Computed values

Formula; Symmetry; System; Functional; Lowest Γ-point phonon frequency excluding acoustic modes (imaginary reported as negative) [cm-1]
MnHfF6 (manganese hafnium fluoride); R-3; -; PBEsol; 21.71
In4Cu2SbPTe4; C222; -; BEEF-vdW; 40.57
HgNa2SiS4; I-42m; -; PBEsol; 44.75
Al3Ga3P2Sb4; P3m1; under uniaxial strain of +1.5% in the [11-20] direction, other dimensions fixed; PET-OMat-S (machine-learned potential); 30.16